- 2H-carborundum in P6₃mc, #186, +3% (101̄0) biaxial strain: PBEsol on HSE06 bands with spin–orbit coupling electron mobility averaged over all directions at 300 K 1404 cm2/V·s, electron mobility at 300 K averaged over directions in the strained plane 1537 cm2/V·s, electron mobility perpendicular to the strained plane at 300 K 1139 cm2/V·s, p-type carrier mobility at 300 K (orientational average) 415.7 cm2/V·s, mean in-plane hole mobility at 300 K (plane of strain) 205.3 cm2/V·s, component of the hole mobility tensor normal to the strained plane at 300 K 836.3 cm2/V·s; vs expt.: unstrained SiC (6H, P63mc): electron mobility 400 cm²/(V s) (300 K, drift mobility, purest material); unstrained SiC (phase not stated): hole mobility 40 cm²/(V s) (single crystal, 300 K)